Relaxed structures from a DFT study of these cases:
- the reaction Co(C2H5)* + Cl* + C2H6(g) → Co(C2H5)2* + HCl(g) at the added Co atom (originally bonded to 4 Cl) on CoCl2(10-14) with one added CoCl2 unit
- the reaction Co(C2H5)2* → Co(C2H5)2(g) at the added Co atom (originally bonded to 4 Cl) on CoCl2(10-14) with one added CoCl2 unit
- the reaction Co* + 2 Cl* → CoCl2(g) at the added Co atom (originally bonded to 4 Cl) on CoCl2(10-14) with one added CoCl2 unit
- the reaction Co* + 2 Cl* + 2 C2H6(g) → Co(C2H5)2(g) + 2 HCl(g) at the added Co atom (originally bonded to 4 Cl) on CoCl2(10-14) with one added CoCl2 unit
- the etch reaction CoCl2(s) + 2 C2H6(g) → Co(C2H5)2(g) + 2 HCl(g) of bulk CoCl2 (R-3m)
- the added Co atom (originally bonded to 4 Cl) carrying 1 C2H5 (the surface has 1 Cl fewer) on CoCl2(10-14) with one added CoCl2 unit
- the added Co atom (originally bonded to 4 Cl) carrying 2 C2H5 (the surface has 2 Cl fewer) on CoCl2(10-14) with one added CoCl2 unit

They can include metastable forms and reference structures, such as a clean host or a free molecule. Learned potentials proposed many of the starting structures, and made any amorphous part.

A slab (C4Cl48Co25H10, net moment 73 μB), relaxed in r2SCAN+rVV10 with the first 18 atoms held:
87
Lattice="12.6963 0 0 4.9352 11.6979 0 0 0 30" pbc="T T F"
Cl 12.586 0.162 6.004
Cl 2.826 2.115 6
Cl 5.766 4.064 6.002
Cl 8.706 6.013 6.003
Cl 11.646 7.96 6.004
Cl 14.584 9.909 6.005
Cl 7.898 0.851 6.411
Cl 10.836 2.801 6.411
Cl 13.774 4.753 6.413
Cl 4.016 6.702 6.414
Cl 6.955 8.65 6.414
Cl 9.894 10.598 6.411
Co 10.335 0.365 6.519
Co 13.272 2.317 6.518
Co 3.514 4.268 6.518
Co 6.454 6.216 6.52
Co 9.395 8.165 6.52
Co 12.332 10.114 6.519
Co 7.79 1.014 8.812
Co 10.729 2.963 8.816
Co 13.67 4.917 8.829
Co 3.913 6.858 8.845
Co 6.845 8.809 8.829
Co 9.791 10.759 8.817
Cl 10.193 0.577 8.855
Cl 5.405 1.418 8.865
Cl 13.133 2.532 8.854
Cl 8.345 3.37 8.867
Cl 3.376 4.478 8.857
Cl 11.288 5.317 8.877
Cl 6.314 6.425 8.858
Cl 14.236 7.261 8.901
Cl 9.251 8.376 8.855
Cl 4.466 9.201 8.898
Cl 12.194 10.326 8.854
Cl 7.408 11.159 8.877
Cl 7.72 1.116 11.247
Co 5.347 1.516 11.307
Cl 2.956 1.953 11.314
Cl 10.659 3.052 11.253
Co 8.279 3.459 11.308
Cl 5.88 3.899 11.31
Cl 13.603 5.001 11.28
Co 11.22 5.394 11.321
Cl 8.807 5.836 11.318
Cl 3.855 6.948 11.312
Cl 11.739 7.771 11.312
Cl 6.792 8.902 11.28
Cl 9.739 10.859 11.257
Co 7.364 11.251 11.32
Cl 4.974 11.697 11.296
Co 14.159 7.36 11.356
Co 4.403 9.312 11.355
Cl 14.725 9.693 11.368
Co 12.533 0.173 13.617
Co 5.751 4.09 13.645
Co 11.668 8.008 13.638
Cl 10.208 0.541 13.748
Cl 5.275 1.651 13.738
Co 2.81 2.106 13.655
Cl 8.183 3.577 13.741
Cl 11.11 5.496 13.73
Co 8.724 6.029 13.658
Cl 7.303 11.401 13.722
Cl 13.982 7.438 13.819
Cl 4.399 9.515 13.823
Co 14.683 9.78 13.768
Cl 12.254 10.296 13.861
Cl 3.503 4.256 14.2
Cl 6.474 6.224 14.205
Cl 13.257 2.267 14.252
Cl 9.453 8.162 14.251
Co 13.688 11.377 15.37
H 14.926 9.24 15.701
H 7.431 1.382 15.925
H 9.732 2.351 16.393
C 14.635 10.057 16.404
H 16.511 11.155 16.463
C 8.113 0.936 16.673
H 13.903 9.604 17.081
C 15.862 10.572 17.123
C 9.118 1.934 17.193
H 7.522 0.449 17.452
H 16.464 9.744 17.512
H 8.607 2.775 17.68
H 9.782 1.497 17.939
H 15.593 11.207 17.967

A slab (C4Cl48Co25H10, net moment 73 μB), relaxed in r2SCAN+rVV10 with the first 18 atoms held:
87
Lattice="12.6963 0 0 4.9352 11.6979 0 0 0 30" pbc="T T F"
Cl 12.586 0.162 6.004
Cl 2.826 2.115 6
Cl 5.766 4.064 6.002
Cl 8.706 6.013 6.003
Cl 11.646 7.96 6.004
Cl 14.584 9.909 6.005
Cl 7.898 0.851 6.411
Cl 10.836 2.801 6.411
Cl 13.774 4.753 6.413
Cl 4.016 6.702 6.414
Cl 6.955 8.65 6.414
Cl 9.894 10.598 6.411
Co 10.335 0.365 6.519
Co 13.272 2.317 6.518
Co 3.514 4.268 6.518
Co 6.454 6.216 6.52
Co 9.395 8.165 6.52
Co 12.332 10.114 6.519
Co 7.793 1.013 8.817
Co 10.728 2.965 8.814
Co 13.667 4.911 8.817
Co 3.913 6.865 8.829
Co 6.851 8.808 8.843
Co 9.783 10.76 8.828
Cl 10.197 0.58 8.855
Cl 5.41 1.412 8.876
Cl 13.131 2.527 8.855
Cl 8.342 3.368 8.869
Cl 3.376 4.481 8.854
Cl 11.283 5.32 8.869
Cl 6.314 6.426 8.859
Cl 14.226 7.264 8.876
Cl 9.253 8.376 8.858
Cl 4.478 9.209 8.899
Cl 12.189 10.327 8.854
Cl 7.405 11.151 8.898
Cl 10.659 3.066 11.249
Cl 7.74 1.111 11.257
Co 5.365 1.504 11.321
Cl 2.976 1.95 11.303
Co 8.286 3.465 11.312
Cl 5.893 3.901 11.32
Cl 13.598 5.002 11.256
Co 11.217 5.409 11.312
Cl 8.815 5.847 11.312
Cl 3.845 6.951 11.279
Co 14.157 7.345 11.318
Cl 11.744 7.786 11.318
Cl 6.794 8.897 11.31
Cl 14.678 9.719 11.302
Cl 9.732 10.854 11.279
Co 4.404 9.307 11.353
Co 7.342 11.261 11.355
Cl 4.969 11.644 11.359
Co 2.783 2.117 13.629
Co 8.69 6.042 13.646
Co 14.602 9.964 13.627
Co 12.692 0.027 13.748
Cl 5.306 1.649 13.728
Cl 8.215 3.6 13.745
Co 5.751 4.055 13.661
Cl 11.121 5.529 13.743
Cl 14.049 7.456 13.726
Co 11.662 7.981 13.658
Cl 10.246 0.551 13.827
Cl 13.143 2.477 13.776
Cl 4.22 9.393 13.816
Cl 7.341 11.462 13.824
Cl 6.441 6.206 14.2
Cl 9.412 8.18 14.2
Cl 3.502 4.211 14.261
Cl 12.39 10.117 14.251
Co 11.686 1.596 15.363
H 5.222 11.164 15.717
H 10.423 3.359 16.065
C 12.615 0.264 16.399
H 1.786 1.36 16.571
C 10.886 2.639 16.763
H 9.13 1.401 17.04
H 16.782 11.488 17.02
C 1.076 0.82 17.203
H 11.679 3.14 17.325
C 9.872 1.939 17.634
H 1.634 0.016 17.694
H 0.733 1.507 17.978
H 10.347 1.226 18.31
H 9.326 2.657 18.258

A slab (C4Cl48Co25H10, net moment 73 μB), relaxed in r2SCAN+rVV10 with the first 18 atoms held:
87
Lattice="12.6963 0 0 4.9352 11.6979 0 0 0 30" pbc="T T F"
Cl 12.586 0.162 6.004
Cl 2.826 2.115 6
Cl 5.766 4.064 6.002
Cl 8.706 6.013 6.003
Cl 11.646 7.96 6.004
Cl 14.584 9.909 6.005
Cl 7.898 0.851 6.411
Cl 10.836 2.801 6.411
Cl 13.774 4.753 6.413
Cl 4.016 6.702 6.414
Cl 6.955 8.65 6.414
Cl 9.894 10.598 6.411
Co 10.335 0.365 6.519
Co 13.272 2.317 6.518
Co 3.514 4.268 6.518
Co 6.454 6.216 6.52
Co 9.395 8.165 6.52
Co 12.332 10.114 6.519
Co 7.796 1.007 8.818
Co 10.731 2.958 8.82
Co 13.667 4.92 8.827
Co 3.909 6.862 8.844
Co 6.843 8.813 8.824
Co 9.792 10.756 8.817
Cl 10.197 0.572 8.857
Cl 5.411 1.414 8.861
Cl 13.133 2.53 8.853
Cl 8.348 3.363 8.867
Cl 3.373 4.481 8.856
Cl 11.284 5.312 8.881
Cl 6.312 6.43 8.857
Cl 14.231 7.268 8.908
Cl 9.251 8.376 8.854
Cl 4.46 9.208 8.905
Cl 12.198 10.323 8.856
Cl 7.407 11.163 8.871
Cl 0.033 0.004 11.315
Cl 7.727 1.108 11.257
Co 5.35 1.513 11.294
Cl 2.952 1.953 11.296
Cl 10.658 3.044 11.263
Co 8.279 3.454 11.306
Cl 5.878 3.897 11.291
Cl 13.6 4.994 11.273
Co 11.217 5.392 11.327
Cl 8.804 5.832 11.312
Cl 3.856 6.944 11.304
Cl 11.735 7.77 11.322
Cl 6.803 8.907 11.267
Cl 9.739 10.86 11.255
Co 7.362 11.258 11.311
Co 14.154 7.356 11.361
Co 4.409 9.311 11.356
Cl 14.729 9.69 11.454
Co 2.812 2.131 13.634
Co 5.751 4.109 13.622
Co 12.591 0.156 13.652
Cl 5.262 1.664 13.714
Cl 8.173 3.581 13.735
Cl 11.096 5.499 13.734
Co 8.723 6.042 13.651
Co 11.665 8.022 13.655
Cl 7.317 11.412 13.725
Cl 13.973 7.382 13.802
Cl 4.473 9.485 13.792
Co 14.713 9.717 13.903
Cl 10.257 0.463 13.95
Cl 12.254 10.264 13.964
Cl 13.266 2.285 14.235
Cl 3.506 4.278 14.183
Cl 6.471 6.239 14.187
Cl 9.441 8.168 14.261
H 7.913 1.113 15.356
H 15.275 9.062 15.582
Co 13.828 11.218 15.598
H 6.503 1.278 16.319
C 14.678 9.637 16.337
C 7.579 1.157 16.443
H 12.913 8.371 16.486
H 8.039 2.072 16.813
H 15.461 10.04 16.993
C 13.799 8.633 17.07
C 12.888 11.624 17.214
H 14.337 7.703 17.275
H 12.081 10.924 17.405
H 13.452 9.036 18.021
H 8.598 0.07 18.078

A slab (C4Cl48Co25H10, net moment 71 μB), relaxed in r2SCAN+rVV10 with the first 18 atoms held:
87
Lattice="12.6963 0 0 4.9352 11.6979 0 0 0 30" pbc="T T F"
Cl 12.586 0.162 6.004
Cl 2.826 2.115 6
Cl 5.766 4.064 6.002
Cl 8.706 6.013 6.003
Cl 11.646 7.96 6.004
Cl 14.584 9.909 6.005
Cl 7.898 0.851 6.411
Cl 10.836 2.801 6.411
Cl 13.774 4.753 6.413
Cl 4.016 6.702 6.414
Cl 6.955 8.65 6.414
Cl 9.894 10.598 6.411
Co 10.335 0.365 6.519
Co 13.272 2.317 6.518
Co 3.514 4.268 6.518
Co 6.454 6.216 6.52
Co 9.395 8.165 6.52
Co 12.332 10.114 6.519
Co 7.792 1.012 8.816
Co 10.728 2.961 8.825
Co 13.664 4.916 8.828
Co 3.909 6.861 8.835
Co 6.851 8.81 8.824
Co 9.791 10.756 8.818
Cl 10.193 0.575 8.857
Cl 5.406 1.415 8.851
Cl 13.129 2.531 8.854
Cl 8.347 3.367 8.875
Cl 3.372 4.481 8.855
Cl 11.282 5.314 8.897
Cl 6.314 6.43 8.857
Cl 14.227 7.264 8.902
Cl 9.257 8.374 8.856
Cl 4.465 9.21 8.881
Cl 12.196 10.325 8.857
Cl 7.408 11.159 8.872
Cl 7.717 1.111 11.256
Co 5.336 1.521 11.275
Cl 2.937 1.956 11.285
Cl 10.653 3.044 11.274
Co 8.274 3.456 11.317
Cl 5.875 3.906 11.292
Cl 13.599 4.989 11.28
Co 11.216 5.393 11.343
Cl 8.807 5.834 11.341
Cl 3.851 6.953 11.292
Co 14.153 7.342 11.345
Cl 6.798 8.904 11.269
Co 4.414 9.318 11.31
Cl 9.735 10.861 11.259
Co 7.353 11.258 11.315
Cl 4.958 11.693 11.307
Cl 11.753 7.771 11.372
Cl 14.723 9.702 11.398
Co 12.544 0.123 13.638
Co 2.729 2.119 13.612
Co 5.714 4.096 13.619
Cl 5.233 1.667 13.688
Co 8.695 6.026 13.676
Co 11.656 7.903 13.716
Cl 7.296 11.419 13.742
Cl 8.149 3.571 13.762
Cl 11.089 5.469 13.77
Cl 14.005 7.384 13.814
Cl 4.432 9.454 13.79
Co 14.707 9.672 13.764
Cl 10.184 0.395 14.04
Cl 12.318 10.252 14.035
Cl 13.186 2.273 14.209
Cl 3.464 4.248 14.197
Cl 6.435 6.223 14.204
Cl 9.428 8.153 14.278
H 7.839 0.992 15.596
Co 13.65 11.099 15.637
H 15.404 9.043 15.685
H 6.176 0.915 16.025
C 14.647 9.579 16.265
C 7.148 0.723 16.476
H 11.462 10.32 16.678
H 9.737 0.053 16.759
H 13.997 8.877 16.78
H 16.216 10.964 16.835
C 12.264 11.007 16.932
C 15.175 10.72 17.046
H 7.395 1.477 17.222
H 12.618 10.871 17.952
H 14.968 10.69 18.115

A slab (C4Cl48Co25H10, net moment 71 μB), relaxed in r2SCAN+rVV10 with the first 18 atoms held:
87
Lattice="12.6963 0 0 4.9352 11.6979 0 0 0 30" pbc="T T F"
Cl 12.586 0.162 6.004
Cl 2.826 2.115 6
Cl 5.766 4.064 6.002
Cl 8.706 6.013 6.003
Cl 11.646 7.96 6.004
Cl 14.584 9.909 6.005
Cl 7.898 0.851 6.411
Cl 10.836 2.801 6.411
Cl 13.774 4.753 6.413
Cl 4.016 6.702 6.414
Cl 6.955 8.65 6.414
Cl 9.894 10.598 6.411
Co 10.335 0.365 6.519
Co 13.272 2.317 6.518
Co 3.514 4.268 6.518
Co 6.454 6.216 6.52
Co 9.395 8.165 6.52
Co 12.332 10.114 6.519
Cl 10.209 0.58 8.849
Co 7.805 1.004 8.802
Co 10.734 2.958 8.821
Co 13.675 4.916 8.829
Co 6.829 8.815 8.844
Cl 12.188 10.318 8.847
Co 9.782 10.749 8.809
Cl 5.416 1.415 8.863
Cl 13.138 2.537 8.857
Cl 8.349 3.365 8.879
Cl 3.377 4.483 8.861
Cl 11.282 5.31 8.891
Cl 6.309 6.426 8.865
Co 3.91 6.877 8.852
Cl 14.223 7.256 8.879
Cl 9.241 8.368 8.854
Cl 4.465 9.215 8.902
Cl 7.407 11.164 8.881
Cl 7.781 1.071 11.23
Cl 14.666 9.731 11.244
Cl 9.734 10.81 11.249
Cl 0.044 0.031 11.288
Co 5.385 1.433 11.284
Cl 3.004 1.962 11.35
Cl 10.666 3.044 11.277
Co 8.287 3.423 11.316
Cl 13.597 5.014 11.291
Co 11.219 5.387 11.326
Cl 8.794 5.804 11.34
Cl 3.834 6.968 11.32
Co 14.166 7.381 11.322
Cl 11.721 7.769 11.308
Cl 6.779 8.913 11.303
Co 7.343 11.244 11.323
Cl 5.868 3.829 11.352
Co 4.362 9.372 11.385
Co 12.401 0.143 13.582
Co 2.613 2.037 13.62
Co 11.606 7.965 13.626
Co 14.703 9.961 13.557
Cl 5.489 1.435 13.701
Co 5.836 4.016 13.675
Co 8.688 6.017 13.665
Cl 8.206 3.554 13.795
Cl 11.102 5.533 13.764
Cl 13.975 7.58 13.78
Cl 12.229 10.296 13.807
Cl 7.288 11.415 13.774
Cl 4.338 9.475 13.862
Cl 10.172 0.478 14.059
Cl 13.124 2.289 14.19
Cl 6.437 6.189 14.207
Cl 9.389 8.176 14.218
Cl 3.639 3.94 14.438
Co 6.694 0.055 15.318
H 9.311 10.852 15.491
H 14.214 9.718 15.853
C 10.127 11.043 16.184
H 6.223 1.286 16.361
H 8.676 0.333 16.463
H 4.484 1.388 16.475
H 12.794 9.06 16.66
C 13.525 9.873 16.691
C 12.873 11.235 16.671
C 5.282 0.706 16.764
H 10.334 10.205 16.845
H 14.119 9.741 17.601
H 12.418 11.44 17.645
H 5.486 0.74 17.834

A slab (C4Cl48Co25H10, net moment 71 μB), relaxed in r2SCAN+rVV10 with the first 18 atoms held:
87
Lattice="12.6963 0 0 4.9352 11.6979 0 0 0 30" pbc="T T F"
Cl 12.586 0.162 6.004
Cl 2.826 2.115 6
Cl 5.766 4.064 6.002
Cl 8.706 6.013 6.003
Cl 11.646 7.96 6.004
Cl 14.584 9.909 6.005
Cl 7.898 0.851 6.411
Cl 10.836 2.801 6.411
Cl 13.774 4.753 6.413
Cl 4.016 6.702 6.414
Cl 6.955 8.65 6.414
Cl 9.894 10.598 6.411
Co 10.335 0.365 6.519
Co 13.272 2.317 6.518
Co 3.514 4.268 6.518
Co 6.454 6.216 6.52
Co 9.395 8.165 6.52
Co 12.332 10.114 6.519
Co 7.794 1.014 8.816
Co 10.728 2.963 8.825
Co 13.663 4.915 8.829
Co 3.906 6.861 8.834
Co 6.851 8.809 8.824
Co 9.793 10.756 8.817
Cl 10.195 0.576 8.857
Cl 5.407 1.417 8.851
Cl 13.129 2.53 8.855
Cl 8.349 3.368 8.875
Cl 3.371 4.48 8.856
Cl 11.283 5.314 8.891
Cl 6.312 6.429 8.857
Cl 14.221 7.262 8.888
Cl 9.256 8.375 8.855
Cl 4.465 9.207 8.889
Cl 12.197 10.327 8.856
Cl 7.408 11.161 8.875
Cl 7.719 1.112 11.255
Co 5.338 1.525 11.273
Cl 2.938 1.956 11.291
Cl 10.657 3.047 11.274
Co 8.28 3.454 11.32
Cl 5.878 3.908 11.295
Cl 13.603 4.999 11.28
Co 11.22 5.398 11.34
Cl 8.806 5.834 11.335
Cl 3.848 6.954 11.291
Co 14.141 7.355 11.325
Cl 11.744 7.777 11.347
Cl 6.808 8.907 11.27
Co 4.42 9.307 11.326
Cl 9.736 10.864 11.259
Co 7.356 11.261 11.314
Cl 4.958 11.684 11.322
Cl 14.721 9.701 11.398
Co 2.818 2.17 13.623
Co 5.8 4.146 13.62
Co 12.646 0.171 13.657
Cl 5.247 1.67 13.69
Co 8.78 6.1 13.66
Co 11.735 7.973 13.684
Cl 7.319 11.428 13.745
Cl 8.167 3.569 13.762
Cl 11.105 5.488 13.771
Cl 14.035 7.411 13.825
Cl 4.462 9.468 13.783
Co 14.757 9.708 13.763
Cl 10.281 0.435 14.005
Cl 12.386 10.331 14.037
Cl 13.278 2.333 14.211
Cl 3.558 4.304 14.204
Cl 6.533 6.272 14.216
Cl 9.513 8.226 14.259
H 7.97 1.089 15.556
Co 13.738 11.176 15.619
H 15.439 9.078 15.687
H 6.315 1.082 16.012
C 14.7 9.642 16.264
C 7.286 0.858 16.451
H 9.852 0.119 16.726
H 11.532 10.478 16.677
H 14.036 8.962 16.792
H 16.309 10.99 16.808
C 12.356 11.142 16.921
C 15.262 10.778 17.026
H 7.574 1.61 17.183
H 12.709 11.004 17.942
H 15.058 10.769 18.097

A slab (C4Cl48Co25H10, net moment 73 μB), relaxed in r2SCAN+rVV10 with the first 18 atoms held:
87
Lattice="12.6963 0 0 4.9352 11.6979 0 0 0 30" pbc="T T F"
Cl 12.586 0.162 6.004
Cl 2.826 2.115 6
Cl 5.766 4.064 6.002
Cl 8.706 6.013 6.003
Cl 11.646 7.96 6.004
Cl 14.584 9.909 6.005
Cl 7.898 0.851 6.411
Cl 10.836 2.801 6.411
Cl 13.774 4.753 6.413
Cl 4.016 6.702 6.414
Cl 6.955 8.65 6.414
Cl 9.894 10.598 6.411
Co 10.335 0.365 6.519
Co 13.272 2.317 6.518
Co 3.514 4.268 6.518
Co 6.454 6.216 6.52
Co 9.395 8.165 6.52
Co 12.332 10.114 6.519
Cl 10.197 0.588 8.849
Co 7.796 1.005 8.813
Co 10.727 2.984 8.836
Co 13.648 4.931 8.844
Co 3.904 6.865 8.822
Co 6.862 8.79 8.818
Co 9.802 10.733 8.815
Cl 7.419 11.146 8.841
Cl 5.412 1.391 8.855
Cl 13.126 2.55 8.854
Cl 8.352 3.371 8.899
Cl 3.361 4.489 8.854
Cl 6.322 6.416 8.857
Cl 14.201 7.273 8.911
Cl 9.267 8.351 8.862
Cl 4.48 9.209 8.858
Cl 12.198 10.306 8.854
Cl 11.271 5.342 8.963
Cl 0.02 -0.001 11.249
Cl 7.72 1.054 11.24
Cl 2.94 1.936 11.248
Cl 3.873 6.961 11.248
Co 5.338 1.473 11.293
Cl 10.669 3.03 11.278
Co 8.278 3.403 11.342
Cl 5.875 3.837 11.27
Cl 13.607 5.017 11.303
Cl 6.807 8.901 11.256
Co 4.429 9.308 11.299
Cl 14.732 9.757 11.28
Cl 9.725 10.828 11.259
Co 7.342 11.259 11.262
Co 11.217 5.417 11.433
Co 14.168 7.376 11.355
Cl 8.83 5.761 11.579
Cl 11.759 7.773 11.629
Co 12.674 0.286 13.582
Co 2.862 2.209 13.579
Co 5.742 4.067 13.595
Co 14.761 10.098 13.598
Cl 5.185 1.608 13.725
Cl 14.313 7.549 13.736
Cl 4.395 9.521 13.726
Cl 7.259 11.423 13.676
Cl 8.06 3.275 13.775
H 10.259 9.022 13.844
Cl 11.136 5.232 13.875
Co 8.745 5.501 14.038
Cl 6.472 6.189 14.023
Co 12.019 8.12 14.032
Cl 10.476 0.557 14.128
Cl 3.523 4.346 14.136
Cl 13.353 2.421 14.163
H 8.934 7.958 14.162
Cl 12.598 10.398 14.213
C 9.805 8.414 14.658
H 8.573 10.008 15.462
Co 10.736 6.952 15.576
C 9.374 9.342 15.788
H 13.176 8.241 15.941
H 10.208 9.963 16.121
Cl 8.909 5.785 16.317
H 13.363 5.882 16.372
C 12.287 7.768 16.357
H 8.994 8.784 16.648
H 11.649 5.692 16.722
C 12.533 6.374 16.877
H 11.834 8.456 17.077
H 12.663 6.34 17.961

A slab (C4Cl48Co25H10, net moment 73 μB), relaxed in r2SCAN+rVV10 with the first 18 atoms held:
87
Lattice="12.6963 0 0 4.9352 11.6979 0 0 0 30" pbc="T T F"
Cl 12.586 0.162 6.004
Cl 2.826 2.115 6
Cl 5.766 4.064 6.002
Cl 8.706 6.013 6.003
Cl 11.646 7.96 6.004
Cl 14.584 9.909 6.005
Cl 7.898 0.851 6.411
Cl 10.836 2.801 6.411
Cl 13.774 4.753 6.413
Cl 4.016 6.702 6.414
Cl 6.955 8.65 6.414
Cl 9.894 10.598 6.411
Co 10.335 0.365 6.519
Co 13.272 2.317 6.518
Co 3.514 4.268 6.518
Co 6.454 6.216 6.52
Co 9.395 8.165 6.52
Co 12.332 10.114 6.519
Co 7.794 1.005 8.818
Co 10.732 2.955 8.816
Co 13.668 4.918 8.823
Co 3.911 6.864 8.844
Co 6.841 8.816 8.829
Co 9.791 10.757 8.82
Cl 10.196 0.571 8.857
Cl 5.409 1.412 8.868
Cl 13.135 2.529 8.852
Cl 8.346 3.361 8.859
Cl 3.374 4.482 8.855
Cl 11.283 5.311 8.868
Cl 6.312 6.431 8.857
Cl 14.232 7.27 8.901
Cl 9.25 8.378 8.854
Cl 4.46 9.21 8.911
Cl 12.197 10.322 8.857
Cl 7.408 11.163 8.881
Cl 0.035 0.005 11.317
Cl 7.729 1.109 11.257
Co 5.355 1.51 11.31
Cl 2.962 1.953 11.311
Cl 10.659 3.046 11.255
Co 8.279 3.457 11.293
Cl 5.877 3.894 11.291
Cl 13.596 4.992 11.263
Co 11.214 5.39 11.309
Cl 8.805 5.837 11.294
Cl 3.855 6.946 11.304
Co 14.152 7.357 11.347
Cl 11.732 7.766 11.305
Cl 6.799 8.907 11.278
Cl 9.739 10.858 11.264
Co 7.361 11.258 11.327
Co 4.409 9.315 11.369
Cl 14.731 9.693 11.463
Co 12.525 0.185 13.646
Co 2.795 2.116 13.648
Co 5.728 4.094 13.622
Co 8.685 6.035 13.631
Co 11.63 7.95 13.641
Cl 5.279 1.662 13.743
Cl 8.174 3.599 13.712
Cl 11.086 5.498 13.726
Cl 7.302 11.419 13.736
Cl 13.962 7.36 13.773
Cl 4.45 9.502 13.815
Co 14.699 9.698 13.92
Cl 12.243 10.222 13.927
Cl 10.239 0.492 13.959
Cl 13.251 2.296 14.24
Cl 3.488 4.264 14.187
Cl 6.439 6.229 14.18
Cl 9.408 8.161 14.228
H 7.652 0.935 15.468
H 15.161 8.938 15.585
Co 13.625 11.089 15.569
H 8.32 2.306 16.261
C 14.609 9.588 16.312
H 12.791 8.379 16.426
C 7.97 1.303 16.501
H 15.414 9.935 16.964
C 9.024 0.438 17.13
H 10.024 0.862 17.149
H 7.031 1.337 17.052
C 13.621 8.7 17.062
H 14.102 7.791 17.438
H 13.19 9.222 17.919
H 13.693 11.656 18.069
